[HSE06] m-hafnium oxide, S atom occupying an O lattice site (SO), charge +3, spin 1/2, on the O site with 3 Hf at a mean 2.08 Å, about C1 symmetry, nucleus: Hf with 7 O at 2.02 to 2.24 Å and 1 S at 3.23 Å, 3.23 Å from the atom with the most spin (remark: this charge is never the stable one; the isotropic part lacks core polarization): principal component of A(¹⁷⁷Hf) with the smallest absolute value = 6.42 MHz, intermediate-magnitude principal value of the ¹⁷⁷Hf hyperfine tensor = 6.62 MHz, hafnium-177 hyperfine interaction tensor eigenvalue farthest from zero = 9.63 MHz